compound, system, theory, remark, result
MoF5* on Si-terminated tetragonal MoSi2(112) with F* preadsorbed at 14.5 nm⁻², supercell area of 1.24 nm², optB88-vdW//rev-vdW-DF2, the same calculation in rev-vdW-DF2 missed its lab check on clean surfaces; the surface itself rearranges; the layer rearranges into a lower form than its reference; an adsorbed state may be short-lived; it may split as it lands; the layer has a lower arrangement that the search missed; may include a further rebuilding of the surface, adsorption energy E_ads (negative = bound) -0.94 eV
reactant complex of the gas-phase ligand exchange Co(tmeda)Cl2 + Zn(C2H5)2 → Co(tmeda)(C2H5)Cl + Zn(C2H5)Cl, quartet; tmeda: tetramethylethylenediamine, ωB97X-D3(BJ), -, Zn-Cl bond distance (bond that forms during the reaction) 2.89 Å; Mayer bond order of the new Zn–Cl bond made by the reaction 0.13
Ga2O3 in the amorphous state, "O atom (bonded to 3 Ga at 1.79 to 1.99 Å) (the lower in coupling of 2 such), pristine structure from quench run 6", LAK on r²SCAN geometries, such values missed their lab check; a learned potential made the glass, ¹⁷O quadrupolar coupling constant C_Q 4.50 MHz
the reaction SiHI2* → SiI2* + H* on Si/Ti-terminated C54-TiSi2(131) (axes a < b < c), -, r²SCAN+rVV10//rev-vdW-DF2, "the same calculation in rev-vdW-DF2 missed its lab check; a lower path, on which other bonds change too, may exist", activation energy (E_a) relative to the adsorbed reactant state 1.27 eV
otherwise clean GaP(110), "reaction H2(g) + CH3* → H* + CH4(g) (exchange with a surface group; the molecule's H atom bonds to the surface group's C atom, and the rest of the molecule stays on the surface) at a surface Ga atom, a neighbouring P bears H, 1.25 nm² cell", r²SCAN+rVV10, -, zero-point vibrational energy (ZPVE) correction to the transition state energy with respect to the isolated reactants 0.07 eV; zero-point energy correction to the reaction energy (separated reactants to separated products) 0.16 eV
C diffusion into the Ni/Si-terminated NiSi(010) surface, "b < a < c convention, C at 1.7 atoms/nm², from its ground-state adsorption site into its ground-state site within 2.15 Å", BEEF-vdW + harmonic transition-state theory on rescaled rev-vdW-DF2 geometries and vibrations, not checked against measurements; the saddle leads to a state with a displaced host atom, rate constant at 200 °C expressed as log₁₀(k/s⁻¹) -1.4; rate constant at 300 °C expressed as log₁₀(k/s⁻¹) 1.1; rate constant at 400 °C expressed as log₁₀(k/s⁻¹) 2.9
clean m-HfO2(001), "surface Hf atom (bonded to 6 O, and to C of the adsorbate; 1.2 Å below the adsorbate-free surface's top heavy atom) beside intact adsorbed CO, coverage = 0.95/nm2", r²SCAN on r²SCAN+rVV10 geometries, "the surface is metastable, as it has a lower form; a bond of the surface opens", "ground-state q_Bader(Hf) 2.55 e; Bader atomic charge q(Hf) in the core-hole final state, hole charge counted 2.66 e"
adsorbate-free Cu(100), "surface Cu atom (bonded to 8 Cu, and to C and In of the adsorbate; 0.2 Å above the adsorbate-free surface's top heavy atom; one of 2 alike) beside reacted InMe3 (split into CH3In (on Cu) and 2 × CH3 (on Cu)), coverage = 0.99/nm2", PBEsol ΔSCF on r²SCAN+rVV10 geometries, "its lab check passed, but had no case like this; other products may be lower", "Cu 2p3/2 binding energy (referenced to the Fermi level, calibrated to one measured line) 932.78 eV; Cu 2p3/2 BE shift from the substrate signal -0.03 eV"